Calculated properties

* [Co(NH2OH)(H2O)5]²⁺ in aqueous solution, octahedral, quartet, ligand bound by 1 O on N, protonated at amine N; ligand, in any protonation state: hydroxylamine: ωB97M-V/SMD//B3LYP-D4 with no outer waters Wiberg bond order from Co to the ligand's O on N 0.27, WBI_min(Co–OH2) 0.14, maximum Co–OH₂ Wiberg bond index 0.15